First-principles data

FeAl$_{5}$ in I4/mcm, In substitutional on Al (2-fold site), 1 in 40 by LDA (remark: doubtful: it includes the strain energy of another functional's geometry) -> substitutional energy 0.9 eV
Mg$_{4}$Pt$_{2}$PdAu in R-3m by PET-OMat-S (machine-learned potential) (remark: without LO-TO splitting) -> maximum zone-center phonon frequency (no LO-TO splitting) 288 1/cm